When AuPt5 in #123 (under biaxial strain of -2.4% in the (001) plane) is calculated with HSE06, the calculated bandgap is 0.0 eV.
We ran HSE06 on KRbAs2F8 in #5 and found that its calculated bandgap is 6.2 eV.